{"compound": "Ni5GaSe2", "space_group": "I4/mmm", "system": "-3% biaxial strain in the (001) plane", "method": "r²SCAN", "average DOS within approximately ±0.2 eV of the Fermi level [states/eV per atom]": 0.452}
{"compound": "Rh₃Au", "space_group": "Pm3̄m, no. 221", "system": "lattice parameters set to Pt₃Au values", "method": "MACE-MPA-0 (machine-learned potential)", "remark": "without LO-TO splitting", "highest phonon wavenumber at q = 0 (without LO–TO splitting) [cm^-1]": 150}
{"compound": "CaPdP", "space_group": "P63/mmc", "system": "+1% biaxial strain in the (10-10) plane", "method": "r²SCAN", "average DOS within approximately ±0.2 eV of the Fermi level [states/eV per atom]": 0.560, "ΔE vs. the undeformed cell [meV per atom]": 1.640, "direction-averaged in-plane stress σ_ip (positive for tension) [GPa]": 1.386}
{"compound": "V₃Ti₂Se₇Te₃", "space_group": "P3m1, no. 156", "method": "vdW-DF2", "remark": "doubtful: it includes the strain energy of another functional's geometry", "ΔH_f [eV atom⁻¹]": -0.6}
{"compound": "C₈H₆I₄", "space_group": "P1̄, no. 2", "system": "at 3 GPa", "method": "PET-OMAD-S+D3(BJ) (machine-learned potential)", "lowest optical-branch frequency at the BZ center (negative for an imaginary mode) [cm^-1]": 43.31}
{"compound": "SnSiN₂", "space_group": "Ima2, no. 46", "system": "at 10 GPa", "method": "evGW0@PBEsol", "calculated minimum direct energy gap [eV]": 1.911}
{"compound": "Li₂ThAs₂", "space_group": "P3̄m1, no. 164", "method": "r2SCAN+SOC", "electron effective mass m* [m0]": 0.61}
{"compound": "NaSbTe₂", "space_group": "Amm2, no. 38", "system": "P1 atomic arrangement with 50% mixed pairs", "method": "GGA-PBEsol", "remark": "doubtful: the gap is so narrow that the bands may be inverted", "directional harmonic mean hole mass ⟨1/m_h*⟩⁻¹ [m0]": 0.551}
{"compound": "ZrFe5B2", "space_group": "Immm", "system": "spins ferromagnetic", "method": "HISS", "average DOS within approximately ±0.2 eV of the Fermi level [states/eV per atom]": 0.325, "electron spin polarization in an energy window around E_F [%]": -14.66, "largest on-site spin moment [μ_B]": 2.953}
{"compound": "CaPd4O8", "space_group": "R-3m", "method": "r²SCAN", "mass density [g/cm³]": 5.381, "average nearest-neighbor distance ⟨d_NN⟩ [Å]": 2.062, "unit-cell edge length a [Å]": 6.179, "length of lattice vector c [Å]": 16.63, "mean bond length between the Ca site and its 6 nearest neighbours [Å]": 2.398}
{"compound": "MgCu₂SiS₂Se₂", "space_group": "C2, no. 5", "method": "HSE12s", "calculated energy band gap [eV]": 2.8}
{"compound": "YSbCu₂Te₄", "space_group": "P2/m, no. 10", "method": "AM05", "mean atomic volume [A^3/atom]": 28}